DFT results

formula; space group; case; theory; remark; formation energy E_f [eV]
Bi₂InSe₄I; C2/m, no. 12; neutral missing Se atom (v_Se) (next to 2 Bi and 1 In), 24-atom host supercell, chemical potentials taken from the elemental phases; r2SCAN-L; doubtful: it includes the strain energy of another functional's geometry; 1.87